Calculations on MnSe$_4$Zr$_2$ (space group C2/m) with DFT-r2SCAN yield a V/N of 22 Å³ per atom.
Calculations on InTi$_2$V (space group Fm-3m) with DFT-r2SCAN yield a V/N of 18 Å³ per atom.